Calculations on Cr1 F6 O2 Sb1 (space group #2) with r²SCAN+U+rVV10 yield an elastic tensor component C$_{45}$ of -1.9 GPa, an elastic tensor component C$_{46}$ of -0.9 GPa and an elastic tensor component C$_{56}$ of 3.3 GPa.

With DFT (r2SCAN), we obtain for Al1 Au1 Zr1 (space group #62) a Curie temperature T$_{C}$ of 138 K, a magnetic transition temperature (MFA) of 188 K, a Weiss constant θ of 188 K and a magnon energy bandwidth of 286 meV.

With r²SCAN+U, we obtain for Na3 Ni1 O9 Os2 (space group #164) a DOS at the Fermi level (SOC included) of 0.27 per eV per atom.

With r²SCAN shifted to the HSE06 gap, we obtain for Rb$_{4}$SiO$_{4}$ (rubidium orthosilicate) (space group #2) a refractive index extrapolated to infinite wavelength of 1.62, a high-frequency dielectric constant of 2.63, an optical constant n at 589 nm of 1.64, a birefringence in the long-wavelength limit of 0.008, a birefringence at a wavelength of 589 nm of 0.008 and an Abbe value of 47.